We ran HSE06 on an Au interstitial in alpha-alumina (R-3c) (most stable geometry for each charge state) (remark: a doubtful state; not checked against measurements) and found that its transition level above the valence band top at a hydrostatic volume change of -1.5% (+1/-1) is 5.793 eV, its transition level above the valence band top at a hydrostatic volume change of +1.5% (+1/-1) is 5.737 eV, its transition level above the valence band top at -2% biaxial strain in the (001) plane (+1/-1) is 5.826 eV, its transition level above the valence band top at +2% biaxial strain in the (001) plane (+1/-1) is 5.392 eV, its transition level above the valence band top at -1% strain under uniaxial stress along [100] in the most favourable orientation (+1/-1) is 5.758 eV and its transition level above the valence band top at +1% strain under uniaxial stress along [100] in the most favourable orientation (+1/-1) is 5.677 eV.
When the reaction SiH2I2* → SiHI2* + H* on Si-terminated TaSi2(10-12) precovered with 3.9 N(CH3)2 per nm² (1.53 nm² cell) is calculated with harmonic transition-state theory on optB88-vdW//rev-vdW-DF2 (remark: the same calculation in rev-vdW-DF2 missed its lab check on clean surfaces' barriers; an adsorbed state may be short-lived; it may split as it lands; the layer rearranges into a higher form than its reference, and a lower one may exist; the barrier may be far too high, as the top wasn't joined to the reactant; no saddle, as the path falls straight to the products), the log10 of the forward rate constant in s⁻¹ (200 °C) is 4.7, the log10 of the forward rate constant in s⁻¹ (300 °C) is 6.0 and the log10 of the forward rate constant in s⁻¹ (400 °C) is 6.9.
We ran ωB97X-D3(BJ) on the transition state of the gas-phase ligand exchange Ni(CH2CHCH2)Cp + SiCl(CH3)3 → NiCpCl + Si(CH2CHCH2)(CH3)3 (triplet PES) and found that its Si-C distance (forming bond) is 2.58 Å and its Si-C Mayer bond order (forming bond) is 0.32.
When Mo on Si's site at the 90° Shockley partial in Si (Fd-3m) (Burgers vector 1/6⟨112⟩, line along ⟨110⟩, glide plane (111), core structure: glide set, with the single-period reconstruction, one defect per 15.4 Å of line) is calculated with dielectric-dependent r²SCAN hybrid on r²SCAN geometries (remark: the same calculation in r2SCAN missed its lab check), the binding energy to the dislocation (positive if they attract, Fermi level at mid-gap, charge -1 at the core and 0 in the bulk) is 1.01 eV.
When solute Ga atoms in titanium carbide (Fm-3m) (chemical potentials bounded by the elemental phases or spontaneous vacancy formation, competing compounds not considered) is calculated with PBEsol on r²SCAN geometries (remark: the same calculation in r2SCAN missed its lab check), the equilibrium activation energy of diffusion by C vacancies, from its most stable site (Ti-rich) is 2.59 eV and the equilibrium activation energy of diffusion by C vacancies, from its most stable site (C-rich) is 3.26 eV.
When a complex of a H interstitial and a Ti atom occupying a Hf lattice site in polar orthorhombic hafnium oxide (Pca2<sub>1</sub>) (charge -2, C1 symmetry, local vibrational mode: the highest of 3) is calculated with r2SCAN, the isotope shift of the harmonic wavenumber (D in place of the defect's H) is -452.2 cm-1 and the harmonic H/D wavenumber ratio (D in place of the defect's H) is 1.401.
When Pd diffusing interstitially in molybdenum disilicide (I4/mmm) is calculated with PBEsol on r²SCAN geometries (remark: not checked against measurements), the migration barrier (within the (001) plane) is 3.04 eV and the upper bound on the migration barrier (in all three dimensions) is 3.64 eV.
We ran rev-vdW-DF2 on the band of the La-O stretch of O bonded to Hf and two La (mixed with the Hf-Cl stretch of Cl bonded to Hf; one mode per cell) at the reacting site after the step HfCl4 → HfCl3* + Cl* on bare hexagonal-structure La<sub>2</sub>O<sub>3</sub>(0001) slab (lateral cell size 1.2 nm²) (remark: such values missed their lab check in r2SCAN+rVV10; other bonds also changed, which the equation doesn't show; the product may have lower forms; less sure, as it couples to atoms that were held) and found that its harmonic wavenumber is 325 cm-1.
We ran HISS + one-dimensional multiphonon theory with HSE06 coupling on an Au atom occupying a Zn lattice site in zincblende zinc selenide (spin-polarized, total moment 2 μB at charge state +1 and 1 μB at charge state 0) (remark: from an extrapolated curve; near or past the s-wave limit, so it only shows fast capture; such values missed their lab check badly, and real capture can be far faster) and found that its direct multiphonon capture cross-section at 300 K (hole capture at charge 0) is 4.4e-14 cm².
We ran HSE06 on near-interface V_O in an Al<sub>2</sub>O<sub>3</sub>/SiO<sub>2</sub>/Si(001) heterostructure (2.6 Å deep in a-SiO<sub>2</sub> on the lower Si(001) face, interface 4, 2 Si neighbours) (remark: one site in one model; shallow levels aren't counted) and found that its stable charge across the gap of Si is 0.00 e.
We ran HSE06 on r²SCAN geometries on an O atom (bonded to 2 In and 2 Zn; 2.70 Å from the defect) at an O vacancy with one H 3.9 Å away (charge -1; as H on metal; the missing O was bonded to 2 In and 1 Ga; the metals nearest to the vacant site are In at 1.6 Å, In at 2.0 Å, In at 2.9 Å, In at 3.5 Å and Ga at 3.5 Å) in amorphous InGaZnO4 of low density (5.24 g/cm³) (remark: such values missed their lab check; a learned potential made the glass; metals trap two of the electrons, and in HSE06 such forms are almost never as stable as charge +1) and found that its quadrupole coupling C_Q of ¹⁷O is -2.48 MHz.
We ran HSE06 ΔSCF on a Hf atom (bonded to 4 O at 1.99 to 2.30 Å and 1 Hf at 3.37 Å; 1.8 Å from the defect's centre; 4.6 Å into the amorphous HfO2 from the SiO2/HfO2 interface nearest the channel's upper face) at an O vacancy (charge 0; 4.5 Å into the amorphous HfO2 from the SiO2/HfO2 interface nearest the channel's upper face) in a stack of HfO<sub>2</sub>/SiO<sub>2</sub> bilayer on (001) silicon (remark: atoms' shifts narrowly missed their lab check; one small model of the interface; without the defect, a final state kept from drawing electrons into an empty level; a final state kept from drawing electrons into an empty level; the frozen core made Hf's shifts 21% too large in test molecules) and found that its core-level Hf 4f binding-energy shift (relative to the same atom without the defect) is -1.10 eV.